Calculated properties

1. VCr (Fd3̄m), (111) surface plane, 6.6 Å thick layer: r2SCAN+rVV10 work function 4.32 eV
2. Ti₂RuNiGe₂ (Pmn2₁), (100) surface plane, 3.8 Å thick layer: HSE03 work function 4.58 eV
3. Ti₂Rh₆B (Fm3̄m), (111) surface plane, 18.0 Å thick layer: HISS work function 5.14 eV
4. AuAg₃In (R3m), (112̄0) surface plane, 7.4 Å thick layer: HSE06 work function 4.18 eV
5. B19 VPt, (001) surface plane, 19.0 Å thick layer: rev-vdW-DF2 work function 5.26 eV
6. Sc₂PTe₂, chlorine atom occupying a tellurium lattice site in a sheet, Cl doping level: 4.17%: HSE06 (remark: doubtful) work function 5.34 eV
7. Sr₈Ag (I4/mmm), (100) surface plane, 6.8 Å thick layer: TM work function 2.73 eV
8. V₂PtSi₂ (P4/mbm), (100) surface plane, 6.2 Å thick layer: r2SCAN work function 4.07 eV
9. Bi₄Sb₂SeTe₈, neutral vacant bismuth site (next to 2 Se and 4 Te) in a sheet, 30 atoms/cell: PBEsol (remark: doubtful: the cell, or its vacuum, may be too small for this result) work function 5.23 eV
10. Sc₃Zr, (0001) surface slab, thickness ≈ 8 Å: LDA+SOC work function 3.96 eV
11. L21-TiNi₂Al, (110) surface plane, 6.2 Å thick layer: r2SCAN+rVV10 work function 4.31 eV
12. CaScPt2Al (I-4m2), (100) surface, 8.3 Å film: HSEsol work function 3.42 eV
13. Hf₂Pt₂AlSb (I4̄2d), (110) surface plane, 4.4 Å thick layer: vdW-DF-cx work function 3.82 eV
14. RuGeSi (P4/nmm), (001) surface plane, 16.1 Å thick layer: LDA work function 4.89 eV
15. Ni₂AuSn₂Sb₂ (R3̄m), (101̄1) surface plane, 11.0 Å thick layer: PBEsol work function 4.34 eV
16. NiAl₂ (C2/m), (100) surface plane, 19.3 Å thick layer: r2SCAN work function 4.49 eV
17. NiZrP₂ (P4/nmm), (100) surface plane, 3.6 Å thick layer: r2SCAN work function 4.49 eV
18. Heusler TiCo₂Sn, (110) surface plane, 4.2 Å thick layer: PBEsol work function 4.18 eV
19. Sr2FeTaO6, (010) film, about 11 Å thick, with S for the outermost O: PBEsol work function 5.54 eV
20. Sc₆PdSi₂ (P6̄2m), (101̄0) surface plane, 18.9 Å thick layer: PBEsol work function 2.98 eV
21. In₄Sn₅ (C2/m), (010) surface plane, 7.2 Å thick layer: PBEsol work function 4.03 eV
22. Mn₂Ga₂Sn (P3̄m1), (101̄0) surface plane, 11.3 Å thick layer: PBEsol work function 4.40 eV
23. Ni₃InAl₂, (110) surface slab, thickness ≈ 8 Å, indices referred to the ordered cell, Si substituted for the outermost Al: PBEsol work function 4.83 eV
24. Ti₂Rh (I4/mmm), (001) surface plane, 9.7 Å thick layer: r2SCAN+D3(BJ)-ATM work function 4.19 eV